VWB₄ (vanadium tungsten boride) (Pmmm), uniaxial strain ε = -2% along [100]
functional: r2SCAN+SOC
density of states within about 0.2 eV of the Fermi level: 0.429 states/eV per atom
energy relative to the unstrained cell: 6.090 meV/atom
uniaxial stress, positive in tension: -11.92 GPa

intermetallic ScAu₆Zn (P4/mmm)
functional: GGA-PBEsol
density of states within about 0.2 eV of the Fermi level: 0.442 states/eV per atom

WInO4 (Cmmm), +2% uniaxial strain along [010], other dimensions held
functional: AM05
density of states within about 0.2 eV of the Fermi level: 0.223 states/eV per atom

Ir2NiCu2Al5 (Cm), +3% biaxial strain in the (010) plane
functional: HSE12s
density of states within about 0.2 eV of the Fermi level: 0.291 states/eV per atom